{"compound": "Cl-precovered Rh(111) (6.0 Cl per nm²) with adsorbed H2O", "system": "simulation cell of 1.01 nm² in the surface plane", "method": "rev-vdW-DF2", "q_ads (Bader) [e]": 0.08, "adsorption-induced work function change [eV]": -0.21, "largest harmonic frequency of the adsorbed species [cm-1]": 3561}
{"compound": "SiHOC(CH3)(CHC(CH3)(O)) surface species on (011)-oriented, Si-terminated IrSi (axes chosen so that b < a < c)", "method": "rev-vdW-DF2", "q_ads (Bader) [e]": -0.57, "work function change upon adsorption at one adsorbate per 1.57 nm² [eV]": -0.12, "largest harmonic frequency of the adsorbed species [cm-1]": 3063}